Calculated properties

r2SCAN+rVV10 with HSE06 band edges run on Co2MnSi(110) [Fm-3m] deposited on KH(110) [Fm-3m] (remark: this method failed a lab check: a barrier's change between two metals on one substrate) finished: n-SBH = 0.440 eV, p-SBH = 4.07 eV
r2SCAN+rVV10 with HSE06 band edges run on HfN(100) [Fm-3m] deposited on CaBr2(100) [Pnnm] (remark: this method failed a lab check: a barrier's change between two metals on one substrate) finished: n-SBH = 1.18 eV, p-SBH = 4.71 eV
r2SCAN+rVV10 with HSE06 band edges run on MoTe2(001) [P2_1/m] deposited on GaS(0001) [P6_3/mmc] (remark: this method failed a lab check: a barrier's change between two metals on one substrate) finished: n-SBH = 0.977 eV, p-SBH = 1.30 eV
r2SCAN+rVV10 with HSE06 band edges run on NbN(100) [Fm-3m] deposited on Ar(111) [Fm-3m] (remark: this method failed a lab check: a barrier's change between two metals on one substrate) finished: n-SBH = 2.12 eV, p-SBH = 8.29 eV